{"compound": "LaUSe2", "space_group": "R-3m", "method": "DFT (r2SCAN)", "Wulff-averaged surface energy [J/m^2]": 0.56, "area fraction of the dominant facet family in the Wulff shape [%]": 100, "ECS flatness": 1, "elongation of the equilibrium crystal shape": 1, "E_form (5 nm NP) [eV/atom]": -1.695}
{"compound": "AcPaO₄", "space_group": "R-3m", "method": "DFT (r2SCAN)", "Wulff-averaged surface energy [J/m^2]": 0.78, "area fraction of the dominant facet family in the Wulff shape [%]": 94, "ECS flatness": 1, "elongation of the equilibrium crystal shape": 1.79, "E_form (5 nm NP) [eV/atom]": -3.831}
{"compound": "Dy₃ScV₄O₁₆", "space_group": "P-4m2", "method": "DFT-PBEsol", "Wulff-averaged surface energy [J/m^2]": 0.67, "area fraction of the dominant facet family in the Wulff shape [%]": 67, "ECS flatness": 1, "elongation of the equilibrium crystal shape": 1.75, "equilibrium morphology sphericity": 0.83, "E_form (5 nm NP) [eV/atom]": -2.977}
{"compound": "Hf₆Hg₄C₅", "space_group": "R-3m", "system": "face: (0 1 14)", "method": "DFT (r2SCAN)", "Wulff-averaged surface energy [J/m^2]": 0.89, "area fraction of the dominant facet family in the Wulff shape [%]": 56, "ECS flatness": 2.93, "elongation of the equilibrium crystal shape": 1, "E_form (5 nm NP) [eV/atom]": -0.618}
{"compound": "Sr2Sm8S9F10", "space_group": "I4/mmm", "method": "DFT (r2SCAN)", "Wulff-averaged surface energy [J/m^2]": 0.78, "area fraction of the dominant facet family in the Wulff shape [%]": 38, "ECS flatness": 1.38, "elongation of the equilibrium crystal shape": 1, "equilibrium morphology sphericity": 0.88, "E_form (5 nm NP) [eV/atom]": -3.272}
{"compound": "NpOSe", "space_group": "P4/nmm", "system": "face: (2 1 2)", "method": "DFT (r2SCAN)", "Wulff-averaged surface energy [J/m^2]": 0.59, "area fraction of the dominant facet family in the Wulff shape [%]": 64, "elongation of the equilibrium crystal shape": 1}
{"compound": "Ti₄Cd₅N₃", "space_group": "P-3m1", "method": "DFT (r2SCAN)", "Wulff-averaged surface energy [J/m^2]": 0.56, "area fraction of the dominant facet family in the Wulff shape [%]": 67, "ECS flatness": 3.96, "elongation of the equilibrium crystal shape": 1, "equilibrium morphology sphericity": 0.65, "E_form (5 nm NP) [eV/atom]": -0.910}
{"compound": "SrSiF₆", "space_group": "R-3m", "method": "DFT (r2SCAN)", "Wulff-averaged surface energy [J/m^2]": 0.39, "area fraction of the dominant facet family in the Wulff shape [%]": 75, "ECS flatness": 1, "elongation of the equilibrium crystal shape": 1.94, "equilibrium morphology sphericity": 0.85, "E_form (5 nm NP) [eV/atom]": -3.769}
{"compound": "Li2PtF6", "space_group": "P-31m", "method": "DFT (r2SCAN)", "Wulff-averaged surface energy [J/m^2]": 0.42, "area fraction of the dominant facet family in the Wulff shape [%]": 53, "ECS flatness": 1, "elongation of the equilibrium crystal shape": 1.2, "equilibrium morphology sphericity": 0.93, "E_form (5 nm NP) [eV/atom]": -2.303}
{"compound": "Lu2Ni2I", "space_group": "P63/mmc", "method": "DFT (r2SCAN)", "Wulff-averaged surface energy [J/m^2]": 0.59, "area fraction of the dominant facet family in the Wulff shape [%]": 62, "ECS flatness": 3.47, "elongation of the equilibrium crystal shape": 1, "equilibrium morphology sphericity": 0.73}
{"compound": "CaUO4", "space_group": "R-3m", "method": "DFT (r2SCAN)", "Wulff-averaged surface energy [J/m^2]": 0.75, "area fraction of the dominant facet family in the Wulff shape [%]": 97, "ECS flatness": 1, "elongation of the equilibrium crystal shape": 1.74, "equilibrium morphology sphericity": 0.78, "E_form (5 nm NP) [eV/atom]": -3.387}
{"compound": "Eu₂SeF₂", "space_group": "I4/mmm", "method": "DFT (r2SCAN)", "Wulff-averaged surface energy [J/m^2]": 0.59, "ECS flatness": 1.15, "elongation of the equilibrium crystal shape": 1, "equilibrium morphology sphericity": 0.91, "E_form (5 nm NP) [eV/atom]": -3.245}